Calculated properties

At the DFT (r2SCAN) level, Ga<sub>Si</sub> in GeSiTi in F222 (1 in 12) shows a density of states within about 0.4 eV of the Fermi energy of 0.366 states/eV per atom.